{"formula": "Gd-substituted Al0.75Sc0.25N in the layered hexagonal phase, kept flat, with Gd at 12.5% cation-site occupancy", "case": "zero external stress, random alloy modelled by one Al30Sc12Gd6N48 SQS", "xc": "r2SCAN+rVV10", "effective coordination number of Al": 4.3, "mean bond length of Al [Å]": 1.979, "effective coordination number of Gd": 4.8, "mean bond length of Gd [Å]": 2.263, "effective coordination number of Sc": 4.8, "mean bond length of Sc [Å]": 2.126}
{"formula": "gas-phase reaction GaH2Me → GaH + CH4", "xc": "ωB97M-V//PBE0-D3(BJ) in PySCF", "remark": "not checked against measurements", "activation enthalpy at 298 K (one step) [kJ/mol]": 275.5}
{"formula": "surface reaction CH3C(C)(CH3)NH2_ads → CH3C(C)CH3_ads + NH2_ads over Mo(110)", "xc": "harmonic transition-state theory on r2SCAN+rVV10//rev-vdW-DF2", "remark": "the same calculation in rev-vdW-DF2 missed its lab check on barriers", "log10 of the forward rate constant in s⁻¹ (200 °C)": 7.3, "log10 of the forward rate constant in s⁻¹ (300 °C)": 8.4, "log10 of the forward rate constant in s⁻¹ (400 °C)": 9.2, "log10 of the backward rate constant in s⁻¹ (300 °C, per site at unit coverages)": 1.0}
{"formula": "the first intermediate in the aqueous cleavage of the Ga-P bond of Ga(OH)2(H2O)-PH2 (a cluster model of GaP) by HF", "case": "6 further explicit waters, etchant at 1 mol/L, a path on which the metal first binds the new group; at this point: with the bond whole and a new group other than water on the metal", "xc": "ωB97M-V/SMD//B3LYP-D4", "Ga-P Wiberg bond order (bond to the leaving group)": 0.97, "intrinsic atomic orbital charge on the central Ga [e]": 1.14, "intrinsic atomic orbital charge on the leaving P [e]": -0.20, "Ga-F Wiberg bond order (new bond)": 0.52}
{"formula": "hydrogen-terminated Si0.5Ge0.5 (100)-(2×1) with singly capped dimer atoms, modified by adding 3.3 × 10¹⁴ cm⁻² of HCl", "case": "recoil ejection of GeH2 from the surface, GeH2 recoiling as a unit along the outward normal, bound to the surface by 2 Ge–Ge bonds, its Ge initially 3.37 Å below the uppermost atom, 1.22 nm² supercell at 0 K", "xc": "r2SCAN molecular dynamics", "remark": "not checked against measurements", "outward kinetic energy left to the GeH2 once it has escaped (estimated after a recoil of 5.147 eV) [eV]": 0.34, "outward kinetic energy left to the GeH2 once it has escaped (estimated after a recoil of 5.499 eV) [eV]": 0.43, "outward kinetic energy left to the GeH2 once it has escaped (estimated after a recoil of 6.267 eV) [eV]": 1.16}
{"formula": "gaseous ZrHCl", "case": "name: chlorohydridozirconium", "xc": "ωB97M-V without VV10//ωB97X-D3(BJ)", "remark": "not checked against measurements", "mean static electronic polarizability [Å³]": 13.4}
{"formula": "InGaZnO4 in the amorphous state", "case": "Ga atom (neighbours O at 1.79, 1.85, 1.88 and 1.92 Å; nearest metal Ga at 3.09 Å; 2.33 Å from the defect) at interstitial H (charge +1; as a hydroxyl; nearest metals Zn at 2.2 Å, Ga at 2.3 Å, In at 2.4 Å, In at 2.6 Å and Zn at 2.7 Å)", "xc": "r2SCAN meta-GGA", "remark": "not checked against measurements; a learned potential made the glass; without the cell's charged background, about 0.2 eV higher per unit of positive charge; with the core hole its sign may differ", "initial-state Ga 1s binding-energy shift (relative to its element's mean in the defect-free film) [eV]": 0.57, "initial-state Ga 1s binding-energy shift (relative to the same atom without the defect) [eV]": 0.53}
{"formula": "amorphous hydrogenated carbon (a-C:H) containing 36 at.% hydrogen (C96H54 model)", "case": "one H2O molecule, most stable site in a single supercell, center 2.38 Å from the nearest unperturbed host atom, shortest guest–host distance d(H–H) = 2.19 Å", "xc": "r2SCAN+rVV10", "remark": "not checked against measurements; the glass is a bond-switching model; for the intact gas, which may also react with the glass", "solution energy (from the free gas, negative if bound) [eV]": -0.58, "zero-point correction to the solution energy [eV]": 0.07}
{"formula": "CSi", "sg": "P63mc", "case": "C occupying the Si lattice site at a (4,4)-type quadruple Shockley fault lying in the (0001) plane, 4H stacking, Zhdanov numbers ordered toward the Si-polar face, net charge 0, vs. its bulk k site", "xc": "r2SCAN (VASP)", "remark": "not checked against measurements", "site energy (0.9 Å from the fault's middle towards the anion face, in hexagonal stacking) [eV]": 0.037, "site energy (1.6 Å from the fault's middle towards the cation face, in cubic stacking) [eV]": -0.013, "site energy (3.5 Å from the fault's middle towards the anion face, in cubic stacking) [eV]": 0.016, "site energy (4.1 Å from the fault's middle towards the cation face, in cubic stacking) [eV]": 0.010, "site energy (14.2 Å from the fault's middle towards the cation face, in hexagonal stacking) [eV]": 0.043}
{"formula": "rutile O2Sn", "sg": "P42/mnm", "case": "Fe(Sn), charge -1, spin 5/2, about D2h symmetry, nucleus: Sn with 6 O at 2.05 to 2.07 Å, 4.76 Å from the atom with the most spin, mean of 4 alike", "xc": "r2SCAN on HSE06 geometries", "remark": "the isotropic part lacks core polarization", "isotropic ¹¹⁹Sn hyperfine coupling a [MHz]": 0.71, "axial ¹¹⁹Sn hyperfine coupling b (A∥ = a + 2b) [MHz]": -0.25}
{"formula": "O DB with three Hf back bonds near the amorphous HfO2/monolayer WS2 interface", "case": "1.5 Å into the a-HfO2 from interface 2", "xc": "HISS", "remark": "one site in one model; one charge is only metastable; the same calculation in HSE06 missed its lab check", "transition level above valence band of monolayer WS2 (0/-1) [eV]": -0.05}
{"formula": "first transition state in the aqueous cleavage of the Si-O bond of SiH-O at a corner of the cage Si4O6, whose other corners bear H (a cluster model of hydrogen silsesquioxane) by H3PO4", "case": "3 further explicit waters, etchant at 1 mol/L, associative path; at this point: Si-O forms", "xc": "ωB97M-V/SMD//B3LYP-D4", "Si-O Wiberg bond order (bond to the leaving group)": 0.68, "intrinsic atomic orbital charge on the central Si [e]": 1.59, "intrinsic atomic orbital charge on the leaving O [e]": -1.01, "Si-O Wiberg bond order (forming bond)": 0.26}